DFT results

Crystal, Space group, Case, Method, Remark, Result
4H-SiC, P63mc, "Cl on C's site next to Si on C's site, 4H polytype, charge +2, Cs symmetry, local vibrational mode: the 2nd highest of 2, in a phonon gap", HSE06 at r²SCAN's lattice, "its lab check passed, but had no case like this", ν_harm 686 cm-1
β-Si3N4(0001) with 6.0 NH2 and 6.0 NH per nm², -, "band of the rock of NH2 bonded to Si (mixed with the Si-N stretch of NH2 bonded to Si; motion of the slab's own bonds; the lower in wavenumber of 2 such; one mode per cell) at the reacting site after the step N-H* + N-Hf(NH2)3* → (N)2Hf(NH2)2* + NH3 (earlier: HfCl4 binds at N-H and loses Cl as HCl, then NH3 replaces the grafted group's Cl with NH2, releasing HCl (three times)), 1.5 nm² cell", r²SCAN+rVV10, "such values missed their lab check in r2SCAN+rVV10; the product may have lower forms; less sure, as it couples to atoms that were held", ν̃_harm 884 cm-1